First-principles data

With r²SCAN, we obtain for Na migration by the interstitial mechanism in Mo2N (I41/amd) a Bader charge of Na in the lowest-energy configuration of 0.73 e, a Na magnetic moment in the lowest-energy configuration of 0 Bohr magnetons, a defect relaxation volume in the ground state of 19.3 Å3, a nearest sodium-nitrogen separation in the lowest-energy state of 2.31 Å and a nearest sodium-molybdenum separation in the lowest-energy state of 2.31 Å.

Calculations on Na at the Ti position (Na_Ti) in AlTi2C (P6_3/mmc) with r²SCAN (remark: a structure wasn't relaxed in its final electronic state) yield a Na Bader charge of 0.76 e, a Na magnetic moment of 0 Bohr magnetons, an Ω_rel of 8.2 Å3, a d_min(Na-C) of 2.41 Å, a d_min(Na-Al) of 2.88 Å and a d_min(Na-Ti) of 3.09 Å.